{"compound": "KGdTe2", "space_group": "R-3m", "method": "r²SCAN+rVV10", "EFG V_zz (K) [×10²¹ V/m²]": -0.82, "quadrupole asymmetry parameter for potassium": 0.00, "K quadrupolar coupling constant C_Q (absolute value) [MHz]": 1.20, "highest nuclear quadrupole resonance frequency of potassium [MHz]": 0.599, "EFG V_zz (Gd) [×10²¹ V/m²]": 0.54, "quadrupole asymmetry parameter for gadolinium": 0.13}
{"compound": "Ca3AuO", "space_group": "Pm-3m", "method": "r2SCAN", "EFG V_zz (Ca) [×10²¹ V/m²]": -4.28, "quadrupole asymmetry parameter for calcium": 0.00, "Ca quadrupolar coupling constant C_Q (absolute value) [MHz]": 4.22, "highest nuclear quadrupole resonance frequency of calcium [MHz]": 0.904, "EFG V_zz (Au) [×10²¹ V/m²]": 0.00, "EFG V_zz (O) [×10²¹ V/m²]": 0.00}
{"compound": "NbW3Mo4", "space_group": "Pmmm, no. 47", "method": "r2SCAN", "EFG V_zz (Nb) [×10²¹ V/m²]": -0.36, "quadrupole asymmetry parameter for niobium": 0.57, "Nb quadrupolar coupling constant C_Q (absolute value) [MHz]": 2.75, "highest nuclear quadrupole resonance frequency of niobium [MHz]": 0.447}
{"compound": "colquiriite-type LiCaGaF6", "method": "r2SCAN", "EFG V_zz (F) [×10²¹ V/m²]": 8.23, "quadrupole asymmetry parameter for fluorine": 0.36}
{"compound": "Nb3CoAl2C", "space_group": "Fd-3m, no. 227", "method": "r2SCAN", "EFG V_zz (C) [×10²¹ V/m²]": -0.42, "quadrupole asymmetry parameter for carbon": 0.00}
{"compound": "Fe5Rh2Pd2", "space_group": "C2/m, no. 12", "method": "r2SCAN", "EFG V_zz (Rh) [×10²¹ V/m²]": -1.86, "quadrupole asymmetry parameter for rhodium": 0.90, "EFG V_zz (Pd) [×10²¹ V/m²]": -2.50, "quadrupole asymmetry parameter for palladium": 0.23, "Pd quadrupolar coupling constant C_Q (absolute value) [MHz]": 39.9, "highest nuclear quadrupole resonance frequency of palladium [MHz]": 11.9}
{"compound": "La6Bi5Se", "space_group": "C2/m, no. 12", "method": "r²SCAN+rVV10", "EFG V_zz (Se) [×10²¹ V/m²]": 0.28, "quadrupole asymmetry parameter for selenium": 0.41}
{"compound": "TaNb6Mo", "space_group": "Cmmm, no. 65", "method": "r2SCAN", "EFG V_zz (Ta) [×10²¹ V/m²]": 1.99, "quadrupole asymmetry parameter for tantalum": 0.85, "Ta quadrupolar coupling constant C_Q (absolute value) [MHz]": 152, "highest nuclear quadrupole resonance frequency of tantalum [MHz]": 30.1, "EFG V_zz (Mo) [×10²¹ V/m²]": 0.68, "quadrupole asymmetry parameter for molybdenum": 0.65}
{"compound": "Ag(O2)F2", "space_group": "C2/m, no. 12", "method": "r²SCAN+rVV10", "EFG V_zz (Ag) [×10²¹ V/m²]": -14.1, "quadrupole asymmetry parameter for silver": 0.66, "EFG V_zz (O) [×10²¹ V/m²]": 14.3, "quadrupole asymmetry parameter for oxygen": 0.02, "O quadrupolar coupling constant C_Q (absolute value) [MHz]": 8.82, "highest nuclear quadrupole resonance frequency of oxygen [MHz]": 2.65}
{"compound": "InCrSe3", "space_group": "P2_1/m, no. 11", "method": "r²SCAN+rVV10", "EFG V_zz (In) [×10²¹ V/m²]": 19.1, "quadrupole asymmetry parameter for indium": 0.37, "In quadrupolar coupling constant C_Q (absolute value) [MHz]": 357, "highest nuclear quadrupole resonance frequency of indium [MHz]": 58.9, "EFG V_zz (Cr) [×10²¹ V/m²]": 0.56, "quadrupole asymmetry parameter for chromium": 0.79}
{"compound": "Ba3NF3", "space_group": "P21/m", "method": "r2SCAN", "EFG V_zz (N) [×10²¹ V/m²]": 1.60, "quadrupole asymmetry parameter for nitrogen": 0.22, "N quadrupolar coupling constant C_Q (absolute value) [MHz]": 0.789, "highest nuclear quadrupole resonance frequency of nitrogen [MHz]": 0.635}
{"compound": "SrRh2Ga2B", "space_group": "P4/mmm, no. 123", "method": "r2SCAN", "EFG V_zz (Sr) [×10²¹ V/m²]": -3.34, "quadrupole asymmetry parameter for strontium": 0.00, "Sr quadrupolar coupling constant C_Q (absolute value) [MHz]": 24.6, "highest nuclear quadrupole resonance frequency of strontium [MHz]": 4.10, "EFG V_zz (Rh) [×10²¹ V/m²]": 5.97, "quadrupole asymmetry parameter for rhodium": 0.29}
{"compound": "CoMnAlO4", "space_group": "P4_122, no. 91", "method": "r²SCAN+U", "EFG V_zz (Co) [×10²¹ V/m²]": -1.52, "quadrupole asymmetry parameter for cobalt": 0.44, "Co quadrupolar coupling constant C_Q (absolute value) [MHz]": 15.5, "highest nuclear quadrupole resonance frequency of cobalt [MHz]": 3.25, "EFG V_zz (Mn) [×10²¹ V/m²]": -4.89, "quadrupole asymmetry parameter for manganese": 0.88}
{"compound": "LiSrScF6", "space_group": "P-31c, no. 163", "method": "r2SCAN", "EFG V_zz (Li) [×10²¹ V/m²]": -0.045, "quadrupole asymmetry parameter for lithium": 0.00, "Li quadrupolar coupling constant C_Q (absolute value) [MHz]": 0.044, "highest nuclear quadrupole resonance frequency of lithium [MHz]": 0.022, "EFG V_zz (Sr) [×10²¹ V/m²]": -2.86, "quadrupole asymmetry parameter for strontium": 0.00}
{"compound": "Au3Sn2Bi2", "space_group": "C2/m, no. 12", "method": "r²SCAN+rVV10", "EFG V_zz (Sn) [×10²¹ V/m²]": 9.74, "quadrupole asymmetry parameter for tin": 0.66, "EFG V_zz (Bi) [×10²¹ V/m²]": 21.7, "quadrupole asymmetry parameter for bismuth": 0.46, "Bi quadrupolar coupling constant C_Q (absolute value) [MHz]": 222, "highest nuclear quadrupole resonance frequency of bismuth [MHz]": 36.3}
{"compound": "VAgGa", "space_group": "P4/nmm", "method": "r2SCAN", "EFG V_zz (Ga) [×10²¹ V/m²]": -1.62, "quadrupole asymmetry parameter for gallium": 0.00, "Ga quadrupolar coupling constant C_Q (absolute value) [MHz]": 6.72, "highest nuclear quadrupole resonance frequency of gallium [MHz]": 3.36}
{"compound": "Mg2IrZn", "space_group": "Cmcm", "method": "r2SCAN", "EFG V_zz (Mg) [×10²¹ V/m²]": 2.08, "quadrupole asymmetry parameter for magnesium": 0.70, "Mg quadrupolar coupling constant C_Q (absolute value) [MHz]": 9.99, "highest nuclear quadrupole resonance frequency of magnesium [MHz]": 2.78, "EFG V_zz (Zn) [×10²¹ V/m²]": -15.8, "quadrupole asymmetry parameter for zinc": 0.08}
{"compound": "LaIr2P2", "space_group": "I4/mmm, no. 139", "method": "r2SCAN", "EFG V_zz (La) [×10²¹ V/m²]": -2.06, "quadrupole asymmetry parameter for lanthanum": 0.00, "La quadrupolar coupling constant C_Q (absolute value) [MHz]": 10.3, "highest nuclear quadrupole resonance frequency of lanthanum [MHz]": 2.20, "EFG V_zz (P) [×10²¹ V/m²]": -2.44, "quadrupole asymmetry parameter for phosphorus": 0.00}
{"compound": "AgAu2Zn3", "space_group": "Cmmm, no. 65", "method": "r2SCAN", "EFG V_zz (Ag) [×10²¹ V/m²]": 1.66, "quadrupole asymmetry parameter for silver": 0.53}
{"compound": "Rb5AuO2Se", "space_group": "P4/mmm, no. 123", "method": "r²SCAN+rVV10", "EFG V_zz (O) [×10²¹ V/m²]": 10.9, "quadrupole asymmetry parameter for oxygen": 0.00, "O quadrupolar coupling constant C_Q (absolute value) [MHz]": 6.77, "highest nuclear quadrupole resonance frequency of oxygen [MHz]": 2.03, "EFG V_zz (Se) [×10²¹ V/m²]": 0.00}
{"compound": "SrCo(PO4)2", "space_group": "P-1", "method": "r²SCAN+U", "EFG V_zz (Sr) [×10²¹ V/m²]": 4.46, "quadrupole asymmetry parameter for strontium": 0.22, "Sr quadrupolar coupling constant C_Q (absolute value) [MHz]": 32.9, "highest nuclear quadrupole resonance frequency of strontium [MHz]": 5.46, "EFG V_zz (Co) [×10²¹ V/m²]": 13.9, "quadrupole asymmetry parameter for cobalt": 0.23}
{"compound": "BaMgAg2", "space_group": "Pmmn, no. 59", "method": "r2SCAN", "EFG V_zz (Ba) [×10²¹ V/m²]": -5.25, "quadrupole asymmetry parameter for barium": 0.30, "Ba quadrupolar coupling constant C_Q (absolute value) [MHz]": 30.0, "highest nuclear quadrupole resonance frequency of barium [MHz]": 15.2, "EFG V_zz (Mg) [×10²¹ V/m²]": 1.76, "quadrupole asymmetry parameter for magnesium": 0.37}
{"compound": "V2Si2O7", "space_group": "P-1", "method": "r²SCAN+U", "EFG V_zz (V) [×10²¹ V/m²]": -8.08, "quadrupole asymmetry parameter for vanadium": 0.75, "V quadrupolar coupling constant C_Q (absolute value) [MHz]": 10.2, "highest nuclear quadrupole resonance frequency of vanadium [MHz]": 2.05, "EFG V_zz (Si) [×10²¹ V/m²]": 1.93, "quadrupole asymmetry parameter for silicon": 0.52}
{"compound": "PdVS2", "space_group": "R3m, no. 160", "method": "r2SCAN", "EFG V_zz (V) [×10²¹ V/m²]": -1.15, "quadrupole asymmetry parameter for vanadium": 0.00, "V quadrupolar coupling constant C_Q (absolute value) [MHz]": 1.45, "highest nuclear quadrupole resonance frequency of vanadium [MHz]": 0.310}